Simulation summary

VASP (PBEsol with hybrid band edges) gives AlSb doped to 10^19.3 cm⁻³ with zinc, grown at 600 °C in 10^−1 bar of hydrogen with the anion chemical potential a fraction 0.9 of the way from the anion-poor to the anion-rich limit, and subsequently annealed at 400 °C (remark: in holes, at the solubility limit) a log10 of the doping limit per cm³ of 19.54.
r2SCAN+rVV10 predicts that the (100) facet of cubic CdSc<sub>2</sub>S<sub>4</sub> in Fd-3m, #227 has a surface energy of 0.83 J/m2.
DFT-r2SCAN gives hexagonal YInSe<sub>2</sub> in P6<sub>3</sub>/mmc, #194 a density of 5.25 g/cm³ and a cohesive energy of 4.40 eV/atom.
HSE (32% exact exchange) predicts that the Sn center in Al<sub>29</sub>Ga<sub>19</sub>N<sub>48</sub> has an energy over the unstrained binaries of 11 meV per cation.
r2SCAN+D4 gives the (010) facet of orthorhombic GaAlTeSe in Fmmm, #69 an ionization energy of 4.75 eV.
Our DFT code (PBEsol) gives TiN: the TiN(001) surface with 1 Cl, 1 O and 1 H added, and 1 Ti removed, structure 17b119 an energy from the start of 0.38 eV.
DFT-r2SCAN gives Au2TlP2 in Cmcm a density of 10.31 g/cm³, an energy above competing phases of -62 meV/atom, a cohesive energy of 3.34 eV/atom and a states at Fermi level of 0.29 per eV per atom.
HSE06, with the vacuum from r2SCAN+rVV10 predicts that the (01-12) facet of rhombohedral UWO<sub>6</sub> in R-3, #148 has an ionisation energy by HSE06 of 9.73 eV and an electron affinity by HSE06 at the most stable face of 6.63 eV.
Our DFT code (PBEsol) predicts that HfO2: the (−111) surface of monoclinic HfO2 with 1 N and 3 H added, and 2 O removed, structure 6de324 has an energy from the start of -1.69 eV.
Our DFT code (PBEsol) predicts that Si: silicon with 2 C and 1 O added, and 2 Si removed, structure 2c6983 has an energy from the start of -2.22 eV.
DFT-r2SCAN predicts that interstitial H in V2CrB6 in P6/mmm has a binding energy of one added H atom of -2.09 eV, a volume that one added H atom takes up of 2.7 Å³ and a change of the cell's net moment with one H atom added of -0.07 μB.
r2SCAN+rVV10 predicts that cubic Rb<sub>2</sub>PoI<sub>6</sub> in Fm-3m, #225 has a density of 4.74 g/cm³, an energy above competing phases of 17 meV/atom and a cohesive energy of 2.36 eV/atom.